At the DFT (r2SCAN) level, Cd4Cu (I4/mmm) shows a mean density of states in a window of roughly ±0.2 eV centred on EF of 0.330 states/eV per atom.